Within HSE12, a (0001) slab of Pt2Cu (about 13 Å thick, with Pd for the outermost Pt) (remark: doubtful) is found to have a density of states within about 0.2 eV of the Fermi energy of 0.527 states/eV per atom.
Within HISS+SOC, the (110) surface of AuAgIn (I4mm) (10.1 Å film) is found to have a density of states within about 0.2 eV of the Fermi energy of 0.254 states/eV per atom.
Within mBEEF, InAu2SbBi2 (R3m) is found to have a density of states within about 0.2 eV of the Fermi energy of 0.371 states/eV per atom.
Sc3Pd2Zn (P4/mmm) was studied in HSEsol, where its density of states within about 0.2 eV of the Fermi energy equals 0.432 states/eV per atom.